Calculated properties

* ferroelectric Pca2_1 Hf0.5Zr0.5O2(111) film sandwiched between Ru(0001) electrodes under short-circuit conditions, 6 cation planes thick, ordered alloy, hcp Ru strained to fit the film, abrupt single-domain model, polarization counted from cubic fluorite, with V in place of all the outermost cations and 1/2 O added for each outermost cation at its top interface, polarized toward the top interface: LDA on r2SCAN+rVV10 geometries (remark: not checked against measurements; sensitive to spin; the film became distorted at an interface) electron barrier shift ΔΦ_e at the upper interface (nonstoichiometric minus stoichiometric) 0.63 eV
* 4H polytype of SiC (P6₃mc) with sulfur substituted for 6.25% of its silicon atoms (3.0×10²¹ dopants per cm³), ordered neutral k-site dopants, 4 C neighbors, undoped-host lattice (r2SCAN), site sym. m, w/o SOC: r²SCAN (remark: not checked against measurements) dopant-induced energy shift of the lowest-lying state split from the valence-band edge -0.074 eV, share of the valence-band-edge spectral weight in the lowest split level 44 %, shift of the second-lowest VBM sublevel (doped − undoped) 0.156 eV, share of the valence-band-edge spectral weight in the second-lowest split level 35 %
* InP (F-43m, #216), S on P's site at the In core of the perfect 60° dislocation, Burgers vector 1/2⟨110⟩, line along ⟨110⟩, glide plane (111), core structure: glide set, with a 5/7 ring and a single period, one defect per 16.7 Å of line: HSE06 on r2SCAN geometries (remark: the same calculation in r2SCAN missed its lab check in Si; includes the potential of a charged line, which depends on the cell) defect–dislocation interaction energy, attraction counted as positive, Fermi energy 0.24 eV above the valence band edge 0.18 eV, defect–dislocation interaction energy, attraction counted as positive, Fermi energy 1.2 eV above the valence band edge 0.28 eV
* amorphous Ga-Zn oxide (Ga:Zn = 5:1), O atom (bonded to 2 Ga and 1 Zn; 2.30 Å from the defect) at an O vacancy with one H 4.0 Å away (charge +1; as H on metal; the missing O was bonded to 3 Ga; the metals nearest to the vacant site are Ga at 1.7 Å, Ga at 2.1 Å, Ga at 2.4 Å, Ga at 3.0 Å and Ga at 3.4 Å): r²SCAN (remark: not checked against measurements; a learned potential made the glass; includes a lasting rearrangement of the glass; without the cell's charged background, about 0.2 eV higher per unit of positive charge; with the core hole its sign may differ) initial-state ΔBE(O 1s) vs. the O mean in the defect-free film 0.21 eV, change in the atom's initial-state O 1s binding energy on introducing the defect -0.23 eV
* amorphous In-Zn oxide (In:Zn = 1:2), O atom (bonded to 4 Zn; 2.61 Å from the defect) at an O vacancy holding two H (charge +2; as one H on metal and a hydroxyl; the missing O was bonded to 1 In and 3 Zn; nearest metals Zn at 1.9 Å, Zn at 2.0 Å, In at 2.2 Å, Zn at 2.2 Å and Zn at 2.8 Å): HSE06 on r2SCAN geometries (remark: such values missed their lab check; a learned potential made the glass) oxygen-17 quadrupolar coupling C_Q -2.62 MHz
* Hf(NH)F4* → Hf(NH)F3* + F* on Hf/N-terminated HfN(100): RPBE//rev-vdW-DF2 E_TS − E_IS, with the adsorbed reactant as initial state 1.25 eV
* Al(N(CH3)2)(EtCp) adsorbed on Al-terminated NiAl(100): r2SCAN+rVV10//rev-vdW-DF2 (remark: the same calculation in rev-vdW-DF2 missed its lab check; an adsorbate's ring lies on the surface, and has nearly left its metal) formation energy ΔE_f with respect to solid aluminum and gaseous CH4, NH3 and H2 6.49 eV
* Ta2O5 (amorphous, 4.7 surface OH per nm²), C atom (in C8H26HfN4; bonded to 3 H and N; C-N 1.45 Å; one of 7 alike) of reacted Hf(NMe2)4 (turned into C8H26HfN4 (with H2 from the slab, on O)), 0.79 nm⁻² coverage: HSE06 ΔSCF on r2SCAN+rVV10 geometries (remark: its lab check passed, but had no case like this; one small patch, and a learned potential made the glass; the surface is metastable, as it has a lower form; other products may be lower) C 1s BE (vs. E_vac of the adsorbate-free surface, one-point calibration to experiment) 290.88 eV
* amorphous Ga2O3, O atom (bonded to 3 Ga at 1.84 to 2.07 Å), quenched sample no. 7, free of defects: HSE06 on r2SCAN geometries (remark: such values missed their lab check; a learned potential made the glass) oxygen-17 quadrupolar coupling C_Q 5.63 MHz
* wurtzite GaN (P63mc), Fe on Ga's site next to Li on Ga's site, charge -2, spin 5/2, about Cs symmetry, nucleus: N with 1 Fe at 1.88 Å, 2 Ga at 1.88 Å and 1 Li at 2.08 Å, 1.88 Å from the atom with the most spin: HSE local p-channel spin population (PAW-sphere projection) 0.166 electrons
* amorphous In-Ga-Zn oxide (In:Ga:Zn = 1:2:1), Ga atom (bonded to 4 O; 2.46 Å from the defect) at an O vacancy holding two H (charge +2; as one H on metal and a hydroxyl; the missing O was bonded to 2 Ga and 1 Zn; nearest metals Ga at 1.6 Å, Zn at 2.7 Å, Ga at 2.8 Å, Ga at 2.8 Å and Ga at 3.1 Å): HSE06 on r2SCAN geometries (remark: such values missed their lab check; a learned potential made the glass; the sign means little, as η is near 1) nuclear quadrupole coupling constant C_Q of ⁷¹Ga -22.4 MHz
* reaction Ti(N(CH3)2)2Cl2(g) + 4 Si2H6(g) → TiSi2(s) + 2 CH3NCH2(g) + 2 SiH3Cl(g) + 2 H2(g) + 4 SiH4(g): CCSD(T) with measured sublimation enthalpies and rev-vdW-DF2's formation energy of the solid enthalpy of reaction at 298 K 1.25 eV
* 3C-SiC, point defect Ru_Si, 3C polytype, charge +1, spin 1/2, about D2d symmetry, nucleus: Ru with 4 C at 1.96 Å, part of the defect and with the most spin: r2SCAN on HSE06 geometries (remark: not checked against measurements) C_Q(¹⁰¹Ru) 151 MHz
* hydroxyl-terminated alpha-Al2O3(1-102) with 4.1 terminal and 4.1 bridging OH groups per square nanometer, surface Al atom (bonded to 5 O, and to Cl of the adsorbate; 1.6 Å below the adsorbate-free surface's top heavy atom) beside reacted HCl (split into Cl (on Al) and H (on O)), 0.82 nm⁻² coverage: PBEsol ΔSCF on r2SCAN+rVV10 geometries (remark: its lab check passed, but had no case like this; its calibration, in a metal, may not carry over; other products may be lower) Al 2p3/2 BE (vs. E_vac of the adsorbate-free surface, one-point calibration to experiment) 79.10 eV
* NbC (Fm-3m), Sb migration by the vacancy mechanism, on C's site, paired with a vacancy of C: RPBE on r2SCAN geometries (remark: not checked against measurements; the ideal crystal is unstable in this method) impurity–vacancy binding energy (positive if attractive) 0.00 eV
* surface reaction CHCHCCHCCH_ads → CHCCHCCH_ads + CH_ads over Ir(100): harmonic transition-state theory on RPBE//rev-vdW-DF2 log10 of the rate constant of the forward reaction in s⁻¹ at 200 °C 1.9, log10 of the rate constant of the forward reaction in s⁻¹ at 300 °C 3.9, log10 of the rate constant of the forward reaction in s⁻¹ at 400 °C 5.3, log10 k_b (s⁻¹ per site, unit coverages) at 300 °C 1.7
* a-InGaO (In:Ga = 3:1), In atom (with a share of the trapped electrons; neighbours O at 2.08, 2.11, 2.13 and 2.28 Å; nearest metal In at 2.94 Å; 1.83 Å from the defect) at an O vacancy (charge 0; the missing O was bonded to 3 In; nearest metals In at 1.6 Å, In at 1.8 Å, In at 2.3 Å, Ga at 3.6 Å and In at 3.8 Å): r²SCAN (remark: not checked against measurements; a learned potential made the glass; with the core hole its sign may differ) initial-state ΔBE(In 1s) vs. the In mean in the defect-free film 0.15 eV, change in the atom's initial-state In 1s binding energy on introducing the defect 0.35 eV
* the gas-phase oxidative addition Rh(acac)(CO) + H2S → RhH(acac)(SH)(CO), acac: acetylacetonate: ωB97X-D3(BJ) Hirshfeld charge of Rh in the first reactant 0.26 e, length of the reacting S–H bond in the second reactant 1.34 Å, S–H Mayer bond order in the second reactant (reacting bond) 0.99, Hirshfeld (stockholder) charge of sulfur in the second reactant -0.13 e
* low-density non-crystalline InGaZnO4 (mass density 5.24 g/cm³), 9 non-hydroxyl O atoms (those within 4 Å of the defect) at interstitial H (charge -1; as a hydroxyl; nearest metals Zn at 2.6 Å, In at 2.7 Å, Ga at 3.4 Å, Ga at 3.5 Å and Zn at 3.6 Å): r²SCAN (remark: not checked against measurements; a learned potential made the glass; metals trap two of the electrons, and in HSE06 such forms are almost never as stable as charge +1; includes a lasting rearrangement of the glass; without the cell's charged background, about 0.2 eV higher per unit of positive charge) average O 1s XPS binding-energy shift (initial-state approximation, referenced to the same atoms without the defect) 0.06 eV
* adsorbate-free rutile-type SnO2(110), ordered monolayer of the carboxylic acid C8H8O2 (R-COOH → RCOO* + H*, R = benzyl, H* on a surface anion): r2SCAN+rVV10 on rev-vdW-DF2 geometries (remark: not checked against measurements; sensitive to the slab's thickness; a small difference, which magnifies errors; at one density or more, not every molecule is bonded to the surface; at one density or more, protons moved, so the layer isn't quite the equation's product) reaction energy per additional molecule as coverage goes from 3.11 to 4.66 nm⁻² (negative if favourable) -1.0 eV
* a-Ni3Si, melt-quenched, parallel starting moments, frozen lattice: r2SCAN + Kubo-Greenwood on PBEsol geometries (remark: the same calculation in PBEsol missed its lab check on glasses; one sample is partly crystalline; this functional tends to overestimate metals' moments; a learned potential made the glass) ρ_0↑ with ↑ parallel to the starting moments 180 μΩ·cm, residual resistivity of the spin channel antiparallel to the starting moments 190 μΩ·cm
* the reaction Sc(Cp)* → Sc(cyclo[CCHCHCHCH])* + H* on Al/Sc-terminated Al3Sc(111) precovered with 6.9 Sc per nm², 1.16 nm² cell: optB88-vdW//rev-vdW-DF2 (remark: the same calculation in rev-vdW-DF2 missed its lab check on clean surfaces' barriers; the program warned about an electronic state) E_TS − E_IS, with the adsorbed reactant as initial state 0.40 eV, reverse activation barrier from the separately adsorbed products 1.30 eV
* a-GaZnO (Ga:Zn = 1:2), O atom (bonded to 1 Ga and 3 Zn; to 1 Ga and 2 Zn without the defect; 2.97 Å from the defect) at an O vacancy (charge 0; the missing O was bonded to 1 Ga and 2 Zn; nearest metals Zn at 1.3 Å, Ga at 1.6 Å, Zn at 1.7 Å, Zn at 3.4 Å and Ga at 3.5 Å): HSE06 on r2SCAN geometries (remark: such values missed their lab check; a learned potential made the glass) oxygen-17 quadrupolar coupling C_Q -3.46 MHz
* amorphous In-Zn oxide (In:Zn = 1:5), O atom (bonded to 1 In and 3 Zn; 3.28 Å from the defect) at interstitial H (charge +1; as a hydroxyl; nearest metals Zn at 2.3 Å, Zn at 2.3 Å, Zn at 2.6 Å, Zn at 2.6 Å and Zn at 2.7 Å): HSE06 on r2SCAN geometries (remark: such values missed their lab check; a learned potential made the glass) oxygen-17 quadrupolar coupling C_Q -3.06 MHz